Simulation summary

Formula & Space group & System & Method & Result \\
\hline
tetragonal GaCo$_2$Y$_3$ & P4/mmm & fixed Sc$_3$Co$_2$Ga cell & DFT (r2SCAN) & computed electronic band gap 0.00 eV \\
B2 AlPt & Pm$\bar{3}$m & - & rVV10+SOC & near-Fermi-level density of states (DOS, window half-width ≈ 0.2 eV) 0.364 states/eV per atom; Fermi-surface average of v$_F$ 8.751 10⁵ m/s \\
LaPdP & I41md & - & DFT (r2SCAN) & theoretical density 7.189 g/cc; mean nearest-neighbour distance 2.671 Å; lattice parameter a 4.156 Å; c-axis lattice parameter 14.78 Å; average Pd-site bond length (3 nearest neighbors) 2.432 Å \\
Ga5PSb4 & R3m & - & DFT (r2SCAN) & ΔH$_f$ -0.24 eV/atom \\